Calculations on Ga5AlP4As2 [Cm, No. 8] with r²SCAN yield a directionally averaged hole effective mass (harmonic mean) of 0.231 mₑ.
Calculations on Zn3AsCl3 [Pm] with DFT-LDA yield a directionally averaged hole effective mass (harmonic mean) of 0.278 mₑ.
With GGA-PBEsol, we obtain for Ca3PClBr2 [P4/mmm] (on the lattice of Ca3AsClBr2) a directionally averaged hole effective mass (harmonic mean) of 0.398 mₑ.
With EV93, we obtain for SrCa2As2 [P-3m1, No. 164] a directionally averaged hole effective mass (harmonic mean) of 0.666 mₑ.
Calculations on Ba3CaSn2O8 [P-3m1] with HLE17 (remark: doubtful) yield a directionally averaged hole effective mass (harmonic mean) of 2.785 mₑ.
Calculations on C3H5N9 [P-1, No. 2] with GAM yield a directionally averaged hole effective mass (harmonic mean) of 5.698 mₑ.
Calculations on ordered Mg0.25Hg0.25Zn0.5Te [Amm2, No. 38] with GGA-PBEsol yield a directionally averaged hole effective mass (harmonic mean) of 0.118 mₑ.
With r2SCAN+rVV10, we obtain for Pb3Cd2S5 [I4/mmm] (-0.75% biaxial strain in the (100) plane) a directionally averaged hole effective mass (harmonic mean) of 0.240 mₑ, an energy difference ΔE with respect to the unstrained lattice of 1.005 meV atom⁻¹ and an avg. in-plane stress (+ = tension) of -0.901 GPa.
With GGA-PBEsol, we obtain for As4N6O [Pnnm, No. 58] (on the lattice of P4N6O) a directionally averaged hole effective mass (harmonic mean) of 1.746 mₑ.
Calculations on Ba4PbO5 [I4/m, No. 87] with HSE (remark: doubtful) yield a directionally averaged hole effective mass (harmonic mean) of 0.717 mₑ.
With r2SCAN-L, we obtain for Sb2SSe2 [R3m, No. 160] a directionally averaged hole effective mass (harmonic mean) of 0.755 mₑ.
With HSE, we obtain for SiO2 [P6322] (-2.4% uniaxial strain along [11-20]) (remark: doubtful: the cells may differ in a second way, such as a distortion that only some of them made, so their differences needn't come from the stated change) a directionally averaged hole effective mass (harmonic mean) of 1.862 mₑ, an energy difference ΔE with respect to the unstrained lattice of 1.438 meV atom⁻¹ and a σ (uniaxial, tension positive) of -1.107 GPa.